[HSE06//r2SCAN+rVV10] GaN (10-10) slab with every top Ga bonded to one NH₂ and every top N to one H, after swapping 6.1 NH₂/nm² for F, reaction NH2(surface) + 1/2 F2(g) → F(surface) + 1/2 N2(g) + H2(g), in-plane supercell area: 0.99 nm2 (remark: not checked against measurements): integral reaction energy at this coverage, averaged from zero coverage = -2.55 eV
[rev-vdW-DF2] dmap adsorbed on Al-terminated NiAl(100), dmap: 1-dimethylamino-2-propoxide: adsorbate net charge from Bader charge analysis = -1.11 e, ΔWF on adsorption, 1.0 nm² per adsorbate = -1.36 eV, highest harmonic wavenumber of the adsorbate = 3019 1/cm
[DD-PBE0 on HSE06 geometries] rutile TiO₂, Tc_Ti center, charge -1, spin 1, about D2h symmetry, nucleus: Ti with 6 O at 1.93 to 1.99 Å, 3.58 Å from the atom with the most spin, mean of 4 alike (remark: hardly checked against measurements for such a metal; much of the isotropic part may be the PAW potential's error; the orbital term is left out, and may be large): ⁴⁷Ti Fermi contact term a_iso = -0.36 MHz
[r2SCAN+rVV10] bare, unpassivated (100) MgO, N atom (bonded to 2 C and Si, and to Mg of the surface; one of 2 alike) of intact adsorbed SiH2(NEt2)2, coverage = 0.57/nm2: minimum N–C bond length = 1.47 Å, d_max(N–C) = 1.48 Å, d(N–Si) = 1.81 Å, N–Mg bond length to the surface = 2.43 Å, height above the topmost non-hydrogen atom of the adsorbate-free surface = 2.5 Å
[RPBE//rev-vdW-DF2] surface reaction COH_ads → OH_ads + C_ads at the Si/Ti-terminated (0001) surface of Ti₅Si₃ (remark: not checked against measurements; the program warned about an electronic state; an adsorbed atom has sunk below the surface): energy of reaction with all species adsorbed separately = -4.21 eV
[TASK] N on Si's site near the interface of pseudomorphic Si0.75Ge0.25 on Si(001), in the Si₀.₇₅Ge₀.₂₅, 7.9 Å away from interface 1, site bonded to 1 germanium and 3 silicon atoms (remark: one site in one model; the same calculation in HSE06 missed its lab check): energy of the 0/-1 transition level relative to the valence-band edge of Si₀.₇₅Ge₀.₂₅ = 0.48 eV
[HSE06] F_O in a-In₂O₃, O site originally coordinated by four In atoms at 2.10, 2.18, 2.21 and 2.22 Å (remark: a learned potential made the glass; not checked against measurements; one site in one model; one of its charges may have a lower form; in a larger cell the conduction band may take its electrons; includes a lasting rearrangement of the glass): (1+/1−) defect level below the bottom of the conduction band = -1.17 eV
[PBEsol on rescaled r2SCAN geometries] ZrSi₂ in No. 63, suspended (010)-oriented film, 3.96 nm in thickness,, 26-atomic-layer slab, both surfaces Si-terminated, unrelaxed spacing of 2.14 Å to the subsurface Zr layer, T = 300 K, transport along [001] (remark: not checked against measurements): Sharvin conductance per width G_Sh/W at a Fermi-level offset of -0.2 eV = 19.4 G₀/nm, Sharvin conductance per width G_Sh/W at a Fermi-level offset of -0.1 eV = 20.0 G₀/nm, Sharvin conductance per width G_Sh/W at a Fermi-level offset of +0.1 eV = 19.7 G₀/nm, Sharvin conductance per width G_Sh/W at a Fermi-level offset of +0.2 eV = 19.5 G₀/nm
[r2SCAN+rVV10] a-Zr₂Al₂O₇, one Kr atom, most favorable site in one cell, center to nearest glass atom 2.19 Å before insertion, shortest contact after insertion 2.61 Å for Kr–O (remark: not checked against measurements; a learned potential made the glass; bonds of the glass change): gas insertion energy E_ins (w.r.t. the free gas, negative for binding) = 1.93 eV, zero-point vibrational energy (ZPVE) correction to the solution energy = 0.03 eV
[r2SCAN + T-matrix] AlN, Cᵢ center, defect charge of +2 (remark: not checked against measurements; the defect's scattering is probably a little low; a charged defect's resonance can depend on the cell's size): first (lowest) phonon-scattering resonance frequency, from phase shifts, whether sharp or broad = 3.8 THz
[r2SCAN] TiAl in No. 123, free-standing wire, 1.14 nm across and running along [110],, indices of the four-atom cell, 18 atoms per repeat, Al₉Ti₉ (remark: this method missed its lab check on elements' work functions; magnetic here, unlike the bulk, perhaps spuriously): work function = 4.04 eV
[r2SCAN+rVV10//rev-vdW-DF2] reaction Cu(P(CH3)3)(Cp)* + O* → Cu(P(CH3)3)* + cyclo[CH(O)CHCHCHCH]* on Cu(111) (remark: the same calculation in rev-vdW-DF2 missed its lab check; only an estimate, as no saddle converged): activation barrier from reactants adsorbed at infinite separation = 0.61 eV
[HSE06 on r2SCAN geometries] amorphous indium-zinc oxide (1:3 In:Zn), O atom (bonded to 1 In and 3 Zn; 2.75 Å from the defect) at an O vacancy holding two H (charge +2; as one H on metal and a hydroxyl; the missing O was bonded to 3 In and 1 Zn; nearest metals Zn at 1.7 Å, In at 2.0 Å, In at 2.6 Å, In at 3.0 Å and In at 3.6 Å) (remark: such values missed their lab check; a learned potential made the glass): ¹⁷O C_Q = 3.56 MHz
[r2SCAN+rVV10] H-terminated Ge(001)-(2×1) except at the reaction site, reaction I* + H* → HI(g) (recombinative desorption) at facing atoms of two dimer rows (Ge-I and Sn-H), 2.56 nm² simulation cell (remark: not checked against measurements; its electronic state is in doubt): net reaction energy to the desorbed, separated products = 2.38 eV, energy of desorption of the gaseous product = 0.32 eV
[ωB97X-D3(BJ)] Ta(CH₃O)₅ + HCl → Ta(CH₃O)₄Cl + CH₃OH (gas-phase protonolysis): r(Ta–O) of the reacting bond in the first reactant = 1.92 Å, Ta-O Mayer BO (reacting bond, reactant 1) = 1.05, Ta partial charge in the first reactant (Hirshfeld scheme) = 0.87 e, bond distance d(H–Cl) (reactant 2, reacting bond) = 1.28 Å, MBO of the reacting H–Cl bond in reactant 2 = 0.99
[r2SCAN+rVV10] CaTiO₃ in the perovskite structure with 3 Nd and 3 Al substituting for Ca and Ti, respectively, per 8 f.u., one quasi-random realization, no residual stress (remark: not checked against measurements; the perovskite cell's tilts and polarity may come from its cation order): E_form from 0.625 perovskite-type CaTiO₃ and 0.375 perovskite-type NdAlO₃ = 55.5 meV per formula unit
[ωB97M-V/SMD//B3LYP-D4] earliest intermediate in the cleavage of the Y-O bond joining YF₂(H₂O) to OY(OH)₂(H₂O) (an Y₂O₃ cluster model) by aqueous H₂O₂ that keeps its O-O bond, 3 further explicit waters, etchant at 1 mol/L, a path on which the metal first binds the new group; at this point: with the bond whole and a new group other than water on the metal: Wiberg bond order (WBO) of the yttrium–oxygen bond to the leaving group = 0.45, IAO-derived charge of the yttrium center = 1.47 e, IAO partial charge of the leaving oxygen atom = -0.85 e
[B3LYP-D4/C-PCM] third transition state in the aqueous cleavage of the Si-O bond of SiF3-OZr(OH)3 (a cluster model of a silicate of Zr) by HF2⁻, 3 further explicit waters, etchant at 1 mol/L, associative path; at this point: Si-F forms: silicon–oxygen separation along the bond to the leaving group = 1.715 Å, magnitude of the imaginary vibrational frequency = 66 1/cm, d(Si–F) of the forming bond = 2.994 Å, angle between the forming bond and the leaving-group bond = 72 °
[transition-state theory with Eckart tunneling on r2SCAN-D4//ωB97X-D3(BJ)] SiH₃Br + H₂ → SiH₄ + HBr (gas-phase protonolysis) (remark: the same calculation in ωB97M-V missed its lab check on rates): log10 rate constant (cm3 molecule-1 s-1, 100 °C, high-P limit) = -40.6, log10 rate constant (cm3 molecule-1 s-1, 200 °C, high-P limit) = -34.4, log10 rate constant (cm3 molecule-1 s-1, 300 °C, high-P limit) = -30.4, log10 rate constant (cm3 molecule-1 s-1, 400 °C, high-P limit) = -27.5
[binary-encounter-Bethe (BEB) theory on G0W0 levels//ωB97X-D3(BJ)] gaseous HfCp(OMe)3, name: (cyclopentadienyl)trimethoxohafnium (remark: not checked against measurements): electron-impact total ionization cross section (TICS) at 70 eV = 31.2 Å², electron-impact total ionization cross section (TICS) at 100 eV = 30.7 Å², electron-impact total ionization cross section (TICS) at 200 eV = 24.7 Å², electron-impact total ionization cross section (TICS) at 500 eV = 14.7 Å², electron-impact total ionization cross section (TICS) at 1000 eV = 8.96 Å²
[PBE0-D3(BJ)//ωB97X-D3(BJ) (ωB97X-V for some structures)] gas-phase oxidative addition Ru(cymene) + H2S → RuH(cymene)(SH), cymene: p-cymene (remark: the same calculation in ωB97M-V missed its lab check on activation energies; spin-contaminated): enthalpy of activation at 298 K (singlet pathway, from separated reactants) = -64.4 kJ mol⁻¹
[r2SCAN+rVV10] non-polar Pbcn phase of Hf₀.₅Zr₀.₅O₂ with 12.5% of the cations replaced by Al and 6.25% by W, zero stress, one Hf₁₃Zr₁₃Al₄W₂O₆₄ special quasirandom structure (SQS): effective coordination number of W = 5.3, mean bond length at W sites = 1.890 Å, effective coordination number of O = 2.7, mean bond length at O sites = 2.039 Å
[optB88-vdW//rev-vdW-DF2] reaction Ru(Me-amd)2(CO)2(g) + HCHO(g) → Ru(s) + 2 C2H2(g) + 4 HCN(g) + 3 CO(g) + 6 H2(g), Me-amd: N,N'-dimethylacetamidinate (remark: this method missed its lab check, putting depositions too far uphill): electronic reaction energy ΔE_r = 14.20 eV, Gibbs free energy of reaction at 200 °C and 1 bar partial pressure of each gas = 3.61 eV, Gibbs free energy of reaction at 300 °C and 1 bar partial pressure of each gas = 1.80 eV, Gibbs free energy of reaction at 400 °C and 1 bar partial pressure of each gas = -0.03 eV
[r2SCAN] rhombohedral LaAlO₃ in No. 167, N_O–V_O complex, most favourable atomic arrangement for each defect charge (remark: rough, as the host's stress is far from linear; the supercell may bias an open shell's anisotropy; not checked against measurements): P_min (q = 0), lowest principal value of the elastic dipole tensor P_ij (P > 0 for expansion) = -2.6 eV, P_2 (q = 0), elastic dipole tensor eigenvalue with P_1 ≤ P_2 ≤ P_3 (positive for expansion) = 2.7 eV, highest principal component of the elastic dipole tensor, P_max (charge state 0, positive for expansion of the host) = 4.6 eV